First-principles data

optB88-vdW predicts that neutral Pd on the Ca site (Pd_Ca) in Pd2CaGeSi (space group P4/nmm, no. 129) (cell size N_atoms = 30) has a density of states N(E) averaged over approximately EF ± 0.4 eV of 0.455 states/eV per atom.
PBEsol predicts that Ga substituting for Zn in Sc2RuZn4 (space group P4/nmm) (1 in 16) has a density of states N(E) averaged over approximately EF ± 0.4 eV of 0.327 states/eV per atom.
r²SCAN predicts that the (311) surface of α-Sn (space group Fd-3m) (9.9 Å film, hydrogen-capped) has a theoretical VBM–CBM gap of 0.94 eV. In experiments on bulk Sn (α, Fd-3m), the band gap is 0.0 eV (300 K).
HSE06 predicts that a neutral P-on-Ga antisite (site 3 of 4) in InGa7P7As (space group Cm) (32-atom cell) has a theoretical largest Eg near the Fermi energy of 0.933 eV and a theoretical energy gap between occupied and unoccupied states of 0.723 eV.
r²SCAN gives neutral Pd on the Hf site (Pd_Hf) in AlNiPdHf (space group P-3m1, no. 164) (vs. pure elements, 32 atoms/cell) a formation enthalpy of 1.98 eV.
PBEsol gives Rb2AsSnH (space group P21/m, no. 11) an average electron effective mass of 0.18 m₀.
MACE-MPA-0 (machine-learned potential) gives Cd2As2O7 (space group P-1, no. 2) an E_form of -1.40 eV/atom.
r2SCAN+D3(BJ)-ATM gives the (110) surface plane of TaTi8 (space group I4/mmm, no. 139) (12.2 Å thick) a work function of 4.17 eV.
r²SCAN predicts that a neutral missing Al atom (V_Al) (next to 8 Al, 3 Ti and 1 W) in Al6WTi (space group C2/m, no. 12) (cell size N_atoms = 24) has an avg. 1NN radial relaxation around the defect (+ outward, − inward) of -0.039 Å and a maximum atomic displacement in the host lattice of 0.152 Å.
rVV10 predicts that Fe replacing Ta (Fe_Ta) (site 2 of 2) in TaSe3 (space group P21/m, no. 11) (1 of 8 replaced) has a density of states N(E) averaged over approximately EF ± 0.4 eV of 0.312 states/eV per atom, a spin polarization near EF of 2.43 %, a net spin magnetic moment per cell of 3.088 μ_B and a maximum site-projected spin moment of 2.850 μ_B.
r2SCAN+D3(BJ)-ATM+SOC predicts that a two-dimensional crystal of ZrCu2S3 (space group P21/m, no. 11) (1 ML) (remark: doubtful: it includes the strain energy of another functional's geometry) has an E_form of -0.94 eV/atom.
r2SCAN+D4 predicts that the (100) surface plane of Sr2As (space group I4/mmm, no. 139) (7.1 Å thick) has a work function of 2.55 eV.